Computed values

Q: What does PBE0-D3(BJ)//ωB97X-D3(BJ) give for the gas-phase dissociative electron attachment e⁻ + SeOF → SeO + F⁻ (remark: not checked against measurements)?
A: The thermochemical onset at 0 K is 0.14 eV.

Task: estimate the r2SCAN-D4//ωB97X-D3(BJ) result for the gas-phase dissociative ionization e⁻ + SiH2(OEt) → SiH2 + OEt⁺ (rearranged) + 2 e⁻ (remark: not checked against measurements).
Answer: thermochemical onset at 0 K 10.26 eV